Computed values

Crystal  System  Functional  Remark  Result
silicon dangling bond backed by two Si and one Ge near the interface of SiO₂ on Si₀.₅Ge₀.₅(001) biaxially strained to Si  0.8 Å into the Si0.5Ge0.5 from interface 2, total charge 0, reaction: Si• + HCl → Si-Cl + H  RPBE  one path at one site in one model; the released atom ends up bonded, not free; not checked against measurements  initial-state energy, EIS, with the lone neutral dangling bond and HCl in the gas phase as the energy zero 1.95 eV; formation energy of the final state from the neutral dangling bond and gas-phase HCl 1.00 eV
Ge dangling-bond defect of the Ge_2O≡Ge type near the interface of SiO₂ on Ge(001)  0.6 Å into the Ge from interface 1, total charge 0, reaction: Ge• + HCl → Ge-Cl + H  r²SCAN  one path at one site in one model; the released atom ends up bonded, not free; an end point may not be fully relaxed; may include a change elsewhere in the stack; the path dips below its start; not checked against measurements  initial-state energy, EIS, with the lone neutral dangling bond and HCl in the gas phase as the energy zero 0.45 eV
a Si dangling bond (backed by three C) near the interface of Al2O3 on 4H-SiC(0001)  0.8 Å into the 4H-SiC from interface 1, the Si face, (0001), of 4H-SiC against Al2O3, total charge 0, reaction: Si• + HCl → Si-Cl + H  RPBE  one path at one site in one model; the start was held apart, and is no minimum; not checked against measurements  initial-state energy, EIS, with the lone neutral dangling bond and HCl in the gas phase as the energy zero 1.94 eV